Relaxed structures from a DFT study of the ligand transfer F* + HCl → Cl* + HF, which hands Cl to a top Al atom (originally bonded to 2 O and 2 F) on fluorinated α-Al2O3(0001), with 10.2 F per nm²

They can include metastable forms and reference structures, such as a clean host or a free molecule. Learned potentials proposed many of the starting structures, and made any amorphous part.

A slab (Al56ClF28HO70), relaxed in r2SCAN+rVV10 with the first 42 atoms held:
156
Lattice="12.5758 0 0 -6.2879 10.891 0 0 0 27.5" pbc="T T F"
F 8.126 1.446 6.001
F 3.639 3.002 6.001
F -0.848 4.56 6
F 7.23 6.113 6.001
F 2.74 7.672 6
F -1.755 9.225 6
F 6.331 10.783 6
Al 0.031 0.167 7.603
Al 8.114 1.724 7.604
Al 3.624 3.28 7.603
Al -0.867 4.836 7.604
Al 7.217 6.391 7.604
Al 2.726 7.947 7.604
Al -1.766 9.503 7.603
F 8.436 0.029 8.319
F 3.944 1.584 8.319
F -0.547 3.14 8.318
F 7.538 4.697 8.318
F 3.046 6.253 8.318
F -1.445 7.808 8.318
F 6.639 9.364 8.318
O 11.106 0.622 8.385
O 1.325 1.072 8.357
O 6.614 2.178 8.385
O 9.409 2.628 8.357
O 2.123 3.734 8.385
O 4.918 4.184 8.357
O -2.368 5.29 8.385
O 0.427 5.74 8.357
O 5.716 6.846 8.385
O -4.065 7.295 8.357
O 1.225 8.402 8.385
O 4.02 8.852 8.357
O -3.267 9.957 8.384
O -0.472 10.407 8.357
Al 5.508 1.033 9.221
Al 1.017 2.589 9.221
Al 9.102 4.145 9.221
Al 4.61 5.701 9.221
Al 0.118 7.257 9.221
Al -4.372 8.813 9.221
Al 3.712 10.369 9.221
Al 2.664 0.473 9.539
Al 10.748 2.028 9.542
Al 6.253 3.58 9.546
Al 1.764 5.137 9.545
Al -2.726 6.692 9.54
Al 5.355 8.247 9.543
Al 0.868 9.805 9.542
O 4.289 0.109 10.468
O 6.814 0.527 10.489
O 9.611 0.9 10.468
O -0.203 1.665 10.463
O 2.324 2.079 10.486
O 5.117 2.455 10.471
O 7.883 3.222 10.47
O 10.406 3.64 10.487
O 0.628 4.01 10.467
O 3.391 4.778 10.47
O 5.915 5.192 10.489
O 8.712 5.569 10.469
O -1.105 6.339 10.46
O 1.426 6.754 10.482
O 4.221 7.123 10.472
O 6.984 7.886 10.469
O -3.07 8.304 10.488
O -0.271 8.682 10.467
O 2.494 9.445 10.469
O 5.018 9.862 10.487
O -4.76 10.233 10.464
Al 0.019 0.014 11.278
Al 8.101 1.568 11.297
Al 3.602 3.123 11.308
Al -0.881 4.684 11.302
Al 7.2 6.227 11.293
Al 2.708 7.785 11.298
Al -1.782 9.345 11.29
Al 5.378 1.033 11.82
Al 0.884 2.592 11.828
Al 8.977 4.138 11.823
Al 4.465 5.693 11.831
Al -0.011 7.256 11.816
Al -4.504 8.805 11.811
Al 3.577 10.367 11.818
O 11.149 0.519 12.63
O 1.1 0.927 12.64
O 6.664 2.07 12.63
O -0.632 3.246 12.64
O 2.182 3.615 12.627
O -2.318 5.177 12.634
O 0.198 5.617 12.621
O 5.765 6.735 12.636
O 1.273 8.299 12.628
O 3.798 8.709 12.648
O 6.556 9.465 12.642
O -3.217 9.842 12.627
O -0.692 10.266 12.649
O 8.358 0.14 12.655
O 3.867 1.692 12.659
O 9.191 2.483 12.656
O 4.697 4.039 12.655
O 7.46 4.805 12.652
O 2.956 6.356 12.664
O 8.29 7.157 12.662
O -1.527 7.921 12.65
Al 2.733 0.569 13.563
Al 10.833 2.137 13.597
Al 6.316 3.678 13.579
Al 1.794 5.217 13.625
Al -2.648 6.778 13.573
Al 5.415 8.343 13.568
Al 0.936 9.904 13.581
Al 12.447 0.011 13.856
Al 7.973 1.564 13.889
Al 3.449 3.112 13.914
Al -0.98 4.668 13.905
Al 7.075 6.218 13.887
Al 2.575 7.78 13.889
Al -1.896 9.338 13.879
O 6.858 0.424 14.736
O 10.462 3.532 14.741
F 0.587 4.219 14.672
O 5.97 5.085 14.739
O 5.084 9.747 14.731
F -4.822 10.332 14.719
F 9.536 1.009 14.817
O -0.407 1.495 14.791
O 2.372 1.943 14.768
F 5.044 2.559 14.805
O 7.665 3.077 14.765
O 3.184 4.634 14.774
F 8.64 5.683 14.805
O -1.324 6.195 14.76
O 1.476 6.667 14.753
F 4.155 7.241 14.802
O 6.766 7.731 14.784
O -3.004 8.197 14.754
F -0.34 8.794 14.797
O 2.283 9.306 14.76
O -2.22 10.842 14.761
Al -4.517 8.674 15.43
Al 5.356 0.865 15.522
Al 8.961 3.985 15.511
Al 4.469 5.542 15.515
Al -0.031 7.087 15.526
Al 3.579 10.208 15.505
Al 0.925 2.13 15.766
F 1.145 0.731 17.006
F 0.749 3.23 16.97
F -4.605 9.303 16.997
F 8.918 4.276 17.115
F 4.497 5.841 17.118
F -0.102 7.413 17.122
F 3.625 10.456 17.116
H -4.899 10.652 17.052
Cl 5.274 1.128 17.571

A slab (Al56ClF28HO70), relaxed in r2SCAN+rVV10 with the first 42 atoms held:
156
Lattice="12.5758 0 0 -6.2879 10.891 0 0 0 27.5" pbc="T T F"
F 8.126 1.446 6.001
F 3.639 3.002 6.001
F -0.848 4.56 6
F 7.23 6.113 6.001
F 2.74 7.672 6
F -1.755 9.225 6
F 6.331 10.783 6
Al 0.031 0.167 7.603
Al 8.114 1.724 7.604
Al 3.624 3.28 7.603
Al -0.867 4.836 7.604
Al 7.217 6.391 7.604
Al 2.726 7.947 7.604
Al -1.766 9.503 7.603
F 8.436 0.029 8.319
F 3.944 1.584 8.319
F -0.547 3.14 8.318
F 7.538 4.697 8.318
F 3.046 6.253 8.318
F -1.445 7.808 8.318
F 6.639 9.364 8.318
O 11.106 0.622 8.385
O 1.325 1.072 8.357
O 6.614 2.178 8.385
O 9.409 2.628 8.357
O 2.123 3.734 8.385
O 4.918 4.184 8.357
O -2.368 5.29 8.385
O 0.427 5.74 8.357
O 5.716 6.846 8.385
O -4.065 7.295 8.357
O 1.225 8.402 8.385
O 4.02 8.852 8.357
O -3.267 9.957 8.384
O -0.472 10.407 8.357
Al 5.508 1.033 9.221
Al 1.017 2.589 9.221
Al 9.102 4.145 9.221
Al 4.61 5.701 9.221
Al 0.118 7.257 9.221
Al -4.372 8.813 9.221
Al 3.712 10.369 9.221
Al 2.661 0.469 9.543
Al 10.749 2.026 9.541
Al 6.256 3.583 9.542
Al 1.765 5.139 9.543
Al -2.729 6.692 9.545
Al 5.357 8.249 9.544
Al 0.867 9.804 9.54
O 4.289 0.109 10.469
O 6.811 0.527 10.488
O 9.611 0.903 10.466
O -0.201 1.667 10.468
O 2.323 2.083 10.489
O 5.12 2.455 10.467
O 7.882 3.221 10.469
O 10.407 3.638 10.489
O 0.628 4.012 10.469
O 3.392 4.775 10.466
O 5.917 5.189 10.488
O 8.71 5.566 10.471
O -1.101 6.332 10.47
O 1.422 6.751 10.485
O 4.222 7.121 10.464
O 6.985 7.89 10.468
O -3.068 8.304 10.487
O -0.271 8.68 10.467
O 2.489 9.45 10.459
O 5.019 9.865 10.482
O -4.762 10.235 10.47
Al 0.013 0.007 11.297
Al 8.1 1.566 11.29
Al 3.611 3.123 11.289
Al -0.882 4.678 11.298
Al 7.196 6.236 11.306
Al 2.712 7.794 11.296
Al -1.783 9.341 11.29
Al 5.378 1.028 11.815
Al 0.884 2.588 11.819
Al 8.969 4.145 11.82
Al 4.477 5.701 11.828
Al -0.008 7.25 11.821
Al -4.516 8.805 11.828
Al 3.582 10.368 11.814
O 8.355 0.143 12.645
O 11.154 0.52 12.627
O 1.103 0.93 12.648
O 6.66 2.068 12.632
O 2.169 3.629 12.634
O -2.32 5.18 12.633
O 2.958 6.358 12.632
O 5.777 6.728 12.622
O 1.274 8.29 12.629
O 3.791 8.727 12.619
O -3.219 9.847 12.631
O 3.866 1.691 12.651
O 9.188 2.488 12.651
O -0.625 3.251 12.656
O 4.696 4.038 12.654
O 7.46 4.804 12.664
O 0.206 5.595 12.655
O 8.291 7.151 12.654
O -1.523 7.915 12.651
O 6.549 9.469 12.66
O -0.693 10.265 12.654
Al 2.722 0.566 13.569
Al 10.815 2.125 13.583
Al 6.325 3.685 13.576
Al 1.847 5.248 13.591
Al -2.665 6.79 13.579
Al 5.391 8.331 13.613
Al 0.944 9.892 13.566
Al 12.456 0.001 13.888
Al 7.98 1.559 13.88
Al 3.469 3.125 13.876
Al -1.01 4.675 13.891
Al 7.047 6.227 13.91
Al 2.607 7.78 13.895
Al -1.911 9.329 13.881
O 6.873 0.412 14.736
O 2.383 1.971 14.733
O 10.453 3.534 14.741
O 1.477 6.647 14.734
F 4.181 7.304 14.654
O -3.015 8.198 14.737
O 5.066 9.773 14.747
F 9.537 1.013 14.797
O -0.415 1.524 14.763
F 5.048 2.541 14.786
O 7.656 3.062 14.767
F 0.551 4.12 14.819
O 3.183 4.626 14.786
O 5.961 5.07 14.77
F 8.634 5.675 14.814
O -1.318 6.189 14.766
O 6.775 7.749 14.769
F -0.346 8.794 14.803
O 2.271 9.304 14.755
F -4.83 10.354 14.797
O -2.22 10.843 14.77
Al 5.367 0.862 15.459
Al 0.881 2.426 15.509
Al 8.946 3.983 15.508
Al -0.022 7.1 15.509
Al -4.517 8.659 15.513
Al 3.561 10.196 15.524
Al 4.497 5.348 15.727
F 4.324 6.441 16.944
F 4.68 3.996 17.042
F 0.931 2.673 17.12
F 8.869 4.219 17.121
F -0.055 7.387 17.114
F -4.503 8.967 17.114
F 3.498 10.518 17.12
H 4.943 3.054 17.2
Cl 5.351 1.302 17.535
